Computed values

dangling bond on oxygen bridging two hafnium atoms, with hydrogen introduced, near the interface of an amorphous HfO2 film on a single layer of WS2, depth in a-HfO2 = 1.4 Å, relative to interface 2 | r²SCAN+rVV10 (remark: one site in one model; a lower structure may be missing; not checked against measurements) | binding energy (positive if bound) relative to interstitial H 5.6 Å into the amorphous HfO2 (Fermi level at the VBM of monolayer WS2): 0.80 eV | binding energy (positive if bound) relative to interstitial H 5.6 Å into the amorphous HfO2 (Fermi level at mid-gap of monolayer WS2): 0.80 eV | binding energy (positive if bound) relative to interstitial H 5.6 Å into the amorphous HfO2 (Fermi level at the CBM of monolayer WS2): 0.80 eV
Si on Hf's site with added H near the interface of amorphous HfO2 on amorphous InGaZnO4, 2.6 Å into the amorphous HfO2 from interface 1 | r²SCAN (remark: one site in one model; includes a wider rearrangement of the stack; its depth differs with its charge; not checked against measurements) | binding energy (positive if bound) relative to interstitial H 5.6 Å into the amorphous HfO2 (Fermi level at mid-gap of amorphous InGaZnO4): 0.63 eV